Computed values

diamond cubic Si (Fd-3m), Te on Si's site next to interstitial F, charge 0, spin 1/2, about C3v symmetry, nucleus: Si with 1 F at 1.72 Å, 3 Si at 2.36 Å and 1 Te at 2.90 Å, 4.5 Å from the atom with the most spin | r2SCAN on HSE06 geometries (remark: the cell is far too small for this state; sensitive to the k-mesh) | spin density integrated over the atom's Voronoi cell 0.005 electrons
gaseous MnCp(CO)(OH2), name: aqua(carbonyl)(cyclopentadienyl)manganese | ωB97M-V//ωB97X-D3(BJ) (remark: a ground state's spin is unsure; spin-contaminated) | adiabatic minus vertical energy of the anion (relaxed anion is a loose complex of fragments) -0.63 eV
ZnO (hexagonal, P63mc) with 6.25% P occupancy on the Zn site (2.6×10²¹ cm⁻³), periodic array of neutral dopants, at the undoped r2SCAN lattice, site symmetry m, no spin-orbit coupling | HSE06 on r2SCAN geometries (remark: not checked against measurements) | Fermi-surface band velocity as a fraction of the undoped band's, corrected for folding by the dopant superlattice 0.92 | band-unfolding weight on the Fermi surface 72 % | contribution of phosphorus orbitals to the band on the Fermi surface (FS) 3.9 % | wavefunction weight of the undoped band on the replaced atom at k_F 2.7 %
cleavage of CH3C(CH2)N* into CH3C(CH)N* and H* on the Al/Cu-terminated (101) surface of θ-phase CuAl2 | RPBE//rev-vdW-DF2 (remark: not checked against measurements; the surface itself rearranges) | Δ_rE for separately adsorbed species 0.10 eV
bixbyite In2O3 (Ia-3), Mg(In)-Sn(In) pair, charge +1, spin 1/2, on the In site with 6 O at a mean 2.18 Å and the In site with 6 O at a mean 2.19 Å, about C1 symmetry, nucleus: In with 6 O at 2.11 to 2.29 Å, 2.29 Å from the atom with the most spin | PBEsol on HSE06 geometries | ¹¹⁵In nuclear quadrupole coupling constant 155 MHz | spin density integrated over the atom's Voronoi cell -0.004 electrons
single Cl atom inserted into amorphous Mo2C, in one cell, at the highest saddle of the easiest endless path, with nearby atoms Mo 2.25, Mo 2.30, Mo 2.32, Mo 2.38, C 2.56, Mo 2.72, Mo 2.86 Å away | r²SCAN (remark: a learned potential made the glass; no mode is imaginary here, as the unstable one also moves the host) | wavenumber of the lowest of three localised chlorine modes in a rigid host 287 cm^-1 | partial-Hessian vibrational frequency (only the Cl atom displaced, middle of three modes) 384 cm^-1 | wavenumber of the highest of three localised chlorine modes in a rigid host 439 cm^-1
HF-induced splitting of In(NH2)2(NH3)-NHIn(NH2)2(NH3) (InN model cluster) at its In–N bond under aqueous conditions, 3 further explicit waters, etchant at 1 mol/L, a path on which the metal first binds the new group | ωB97M-V/SMD//B3LYP-D4 (remark: this method missed its lab check; the metal has fewer neighbors than in many solids, so may react far more easily than its film; the metal may hold too few waters; ωB97M-V's barriers on metals are below measured ones; forms with a further bridge, which can be much lower, were left out) | ΔG‡(25 °C, largest rise from reactants or any earlier minimum) 52.9 kJ/mol | per-bond log10 TST rate (rate in s⁻¹) for 1 M etchant at T = 25 °C 3.5
the reaction COH* → OH* + C* on Al/Cu-terminated η2-CuAl(001) (axes b < c < a) | optB88-vdW//rev-vdW-DF2 (remark: not checked against measurements) | Δ_rE for separately adsorbed species -1.69 eV